DFT results

Task: estimate the DFT (PBEsol) result for ZrV [P4/nmm].
Answer: density of states N(E) averaged over approximately E_F ± 0.2 eV 1.158 states/eV per atom, average Fermi velocity 2.922 10⁵ m/s, direction-averaged Drude plasma frequency 4.457 eV, ħω_p,ab 4.833 eV, ħω_p,c 3.588 eV and ⟨ρλ⟩ (orientational average) 9.174 10⁻¹⁶ Ω m²